DFT results

Gd8O11(O2) (space group P2/m) was studied in r2SCAN+rVV10, where its crystallographic density D_x equals 8.22 g/cm3, its E_compound − E_competing phases equals 70 meV/atom and its cohesive energy E_c equals 6.92 eV per atom.

Ba₃BiAs (space group P2₁/c, No. 14) was studied in r2SCAN+rVV10, where its atomic volume equals 41.5 Å^3/atom.

the Sc₆Sb₂N₅ (0001) surface (space group P6₃/mmc, No. 194) was studied in r2SCAN+rVV10, where its work function equals 4.96 eV.

Co₂OsAl₃ (space group P3̄m1, No. 164) was studied in r2SCAN (remark: the magnetic order is undecided), where its highest magnetic moment on any atom equals 0.25 μB, its volume magnetization μ_0M equals 0.00 T, its abs(P(E_F)) equals 0.00 % and its ferromagnetic stabilization energy relative to the lowest competing magnetic order equals -1 meV per magnetic atom.

magnesium thiogallate (space group Pnma, No. 62) was studied in r2SCAN+rVV10, where its E_form equals -1.05 eV per atom.

Within r2SCAN+rVV10, KNaAl2Te2S2 (space group P4212) is found to have a shear modulus μ of 14 GPa and a Young's modulus of 35 GPa.

BaYGaTaN3 (space group Cmcm) was studied in r2SCAN, where its E_form equals -1.33 eV per atom.

Within r2SCAN, Ta₆Ni₁₆Ge₇C (space group Fm3̄m, No. 225) is found to have an E_form of -0.44 eV per atom.